## Ca₄Sb₂S (I-42d, #122), neutral vacancy on the calcium sublattice, supercell size: 28 atoms, reference: pure elements
PBEsol results
formation energy E_f: 3.00 eV

## Ba₂Au₅As₃ (P-4m2, #115)
PET-OMat-S (machine-learned potential) results
volume per atom: 24.8 Å³/atom

## Ti10Al3Sb3 (P-62m), neutral Ar interstitial, 32-atom cell
LDA results
DOS near E_F (about ±0.4 eV): 0.836 states/eV per atom

## ZrRh₆Ge₄ (P-6m2, #187), neutral zirconium-on-germanium antisite (9-fold site), 33-site supercell
HSE12s results
DOS near E_F (about ±0.4 eV): 0.360 states/eV per atom

## Cu₄In₅Sn₃ (I-42m, #121)
HSE06 results
formation energy per atom: -0.03 eV/atom

## Zr₂Ni₂Li (P4/mbm, #127)
SevenNet-l3i5 (machine-learned potential) results
bulk modulus B: 117 GPa

## BaSrZnAl (R3m, #160), potassium on the strontium site, substitution level 1/7
HSE06 results
DOS near E_F (about ±0.4 eV): 0.774 states/eV per atom

## Sr₂TiMoO₆ (P4/mmm, #123)
r²SCAN results
volume per atom: 12.2 Å³/atom